Calculated properties

CdC2S2O6F6 (R-3); HSE06+D3; net magnetic moment μ: 0.00 μ_B/atom
MnCuAl2 (I4/mmm); r2SCAN meta-GGA; net magnetic moment μ: 0.00 μ_B/atom
PbMg12Zn11Se24 (Pm); HSEsol; net magnetic moment μ: 0.00 μ_B/atom
SrCaGa4O8 (Imm2); HSE06 hybrid DFT; net magnetic moment μ: 0.00 μ_B/atom
Ba2Pt2In (C2/c); r2SCAN+rVV10; net magnetic moment μ: 0.00 μ_B/atom
Th4As3S (P2/c); r2SCAN meta-GGA; net magnetic moment μ: 0.00 μ_B/atom
Sc3AlB4 (Pmmm); r2SCAN meta-GGA; net magnetic moment μ: 0.00 μ_B/atom
Ba2MnZn2As2O2 (I4/mmm); r2SCAN meta-GGA (remark: the magnetic order is undecided); net magnetic moment μ: 0.00 μ_B/atom
Pb2OF2 (P42/nmc); r2SCAN+rVV10; net magnetic moment μ: 0.00 μ_B/atom
sulphuryl fluoride (P4_12_12); r2SCAN+rVV10; net magnetic moment μ: 0.00 μ_B/atom
Ag8Hg8NiSb7Se16 (P1); r2SCAN+rVV10 (remark: the magnetic order is undecided); net magnetic moment μ: 0.00 μ_B/atom
zinc silicate-III; HSE06 hybrid DFT; net magnetic moment μ: 0.00 μ_B/atom
TaPd6Cu5 (Cmmm); r2SCAN meta-GGA; net magnetic moment μ: 0.00 μ_B/atom
perovskite lanthanum indate; SCAN; net magnetic moment μ: 0.00 μ_B/atom
PbTm2S4 (Pnma); r2SCAN meta-GGA (remark: 4f moments left out); net magnetic moment μ: 0.00 μ_B/atom
AgHf8Zr7O32 (P1); r2SCAN meta-GGA (remark: the magnetic order is undecided); net magnetic moment μ: 0.02 μ_B/atom
Mn3CoB4 (Pm); r2SCAN meta-GGA; net magnetic moment μ: 0.84 μ_B/atom
Tb3WO6(BO3) (P6_3); r2SCAN meta-GGA (remark: 4f moments left out); net magnetic moment μ: 0.00 μ_B/atom
LiTb16P15 (Im-3m); DFT (PBEsol) (remark: 4f moments left out); net magnetic moment μ: 0.00 μ_B/atom
Y2Te4O11 (C2/c); r2SCAN meta-GGA; net magnetic moment μ: 0.00 μ_B/atom
Ruddlesden-Popper Ba2SnO4 (I4/mmm); r2SCANh; net magnetic moment μ: 0.00 μ_B/atom
Fe11Ti5O24 (P1); HSE06 hybrid DFT (remark: the magnetic order is undecided); net magnetic moment μ: 0.30 μ_B/atom
ordered Ga0.125Al0.875N (Cm); HSE06 hybrid DFT; net magnetic moment μ: 0.00 μ_B/atom
ordered MgSn0.5Ge0.5P2 (I-4); r2SCAN+rVV10; net magnetic moment μ: 0.00 μ_B/atom
KTiTaO5 (Pnma); HSEsol; net magnetic moment μ: 0.00 μ_B/atom
K2SiP2 (Ibam); HSE06 hybrid DFT; net magnetic moment μ: 0.00 μ_B/atom
V2Si (Pnma); r2SCAN meta-GGA; net magnetic moment μ: 0.00 μ_B/atom
Li2CuSn (Fm-3m); r2SCAN meta-GGA; net magnetic moment μ: 0.00 μ_B/atom
Fe5B6 (Cmmm); r2SCAN meta-GGA; net magnetic moment μ: 0.83 μ_B/atom
SrPd4P3 (P4/mmm); r2SCAN meta-GGA; net magnetic moment μ: 0.00 μ_B/atom
Zr5Ge4 (P6_3/mcm); r2SCAN meta-GGA; net magnetic moment μ: 0.00 μ_B/atom
tantalum triselenide (P2_1/m); rev-vdW-DF2; net magnetic moment μ: 0.00 μ_B/atom